## PdAs2 (C2/c)
LAK results
E_f: -0.31 eV/atom

## Sn3Si7 (I-4m2)
MACE-MPA-0 (machine-learned potential) results
E_f: 0.10 eV/atom

## HfV3Si2C6 (P3m1)
r2SCAN results
E_f: -0.05 eV/atom

## Pd4Al3 (Immm)
AM05 results
remark: doubtful: it includes the strain energy of another functional's geometry
E_f: -0.73 eV/atom

## Ga5AlN6 (P3m1, no. 156)
r2SCAN results
remark: doubtful: two programs disagree under PBEsol
E_f: -0.80 eV/atom

## IrAl5 (I4/mcm, no. 140)
PBEsol results
E_f: -0.44 eV/atom

## LaNbO4 (Cmc21)
HSE06 results
E_f: -3.24 eV/atom

## W5MoAl2 (P-4m2, no. 115)
mBEEF results
E_f: -0.12 eV/atom

## CuAgPb2N2O2 (Pm, no. 6)
PBEsol results
E_f: 0.18 eV/atom

## InGa3PSbAs2 (Pmm2, no. 25)
HSE06 results
E_f: -0.37 eV/atom

## InAlGa2As4 (Amm2, no. 38)
PET-OMAD-S (machine-learned potential) results
E_f: -0.29 eV/atom

## K2SnCd2Te4 (C2/m)
PBEsol results
E_f: -0.60 eV/atom

## Co2NiCu3Sn6 (R-3, no. 148)
r2SCAN results
E_f: 0.01 eV/atom

## CaYZn2Ga4 (Amm2, no. 38)
r2SCAN results
E_f: -0.46 eV/atom

## ScGaWO6 (P-31c)
r2SCAN+D3(BJ)-ATM results
E_f: -2.60 eV/atom

## TiTaN2 (Pmmn, no. 59)
PBEsol results
E_f: -1.56 eV/atom

## TaB3 (C2/m, no. 12)
LDA results
E_f: -0.45 eV/atom

## Hg2MgSSe2 (P3m1)
r2SCAN results
E_f: -0.67 eV/atom

## Pt3Zn (I4/mmm)
r2SCAN+SOC results
E_f: -0.28 eV/atom

## Mg2Cd3S5 (Cm)
SCAN+rVV10 results
remark: doubtful: it includes the strain energy of another functional's geometry
E_f: -1.15 eV/atom

## Cd2SeTe (Pmn2_1, no. 31)
LDA results
remark: doubtful: it includes the strain energy of another functional's geometry
E_f: -0.42 eV/atom

## ZrTi3C2S2 (P3m1, no. 156)
r2SCAN-L results
E_f: -1.41 eV/atom

## Ba2Co2Zn (R-3m, no. 166)
r2SCAN+rVV10 results
E_f: 0.07 eV/atom

## NaMgP (P4/nmm)
PBEsol results
E_f: -0.61 eV/atom

## HfZrMoRh (F-43m, no. 216)
PET-OMat-S (machine-learned potential) results
E_f: -0.47 eV/atom

## ZnSb2Se (R3m)
PBEsol+D3 results
E_f: -0.14 eV/atom

## Pb4ZnS3Se2 (I4mm, no. 107)
LDA results
E_f: -0.51 eV/atom

## Sc2NiZn (Fm-3m, no. 225)
BLYP results
E_f: -0.47 eV/atom

## L21 ScNi2In
TM results
E_f: -0.46 eV/atom

## Ti2ZrAl5 (I4/mmm, no. 139)
SCAN+rVV10 results
remark: doubtful: it includes the strain energy of another functional's geometry
E_f: -0.51 eV/atom

## Co2FeSn (P4/mmm, no. 123)
HSE06 results
E_f: -0.19 eV/atom

## La4Ga4O4Se3S5 (Pm)
PBEsol results
E_f: -1.90 eV/atom